hexagonal InBN2 [P-6m2], on the lattice of GaBN2 by r2SCAN+rVV10 → N(E) within ~0.2 eV of E_F 0.189 states/eV per atom, ⟨v_F⟩ 4.016 10⁵ m/s